monoclinic HfO2 (#14), Li substitutional on Hf, charge -3, atom: Hf with 7 O at 1.97 to 2.33 Å, 3.0 Å from the defect
functional: r²SCAN ΔSCF
remark: such values missed their lab check, which had only other elements; the frozen core may make Hf's shifts 10 to 20% too large
Hf 4f core-electron binding energy shift (ΔCEBE) relative to the pristine lattice: -0.86 eV
initial-state component of the hafnium 4f XPS chemical shift, referenced to the defect-free host: -0.86 eV
ΔEB(Hf 4f) due to final-state effects (vs. the pristine host): 0.00 eV

(001)-oriented monoclinic HfO2 on amorphous SiO2, Hf atom (bonded to 6 O at 2.00 to 2.67 Å and 1 H at 2.15 Å; bonded to the added H; 1.2 Å into the monoclinic HfO2 from the interface) at an O vacancy with added 2 H (charge +2; 0.1 Å into the monoclinic HfO2 from the interface) in a stack
functional: HSE06 ΔSCF
remark: atoms' shifts narrowly missed their lab check; one small model of the interface; the frozen core made Hf's shifts 21% too large in test molecules
shift in the hafnium 4f binding energy from its average in the interior of the monoclinic HfO2 in the structure without the defect: 1.31 eV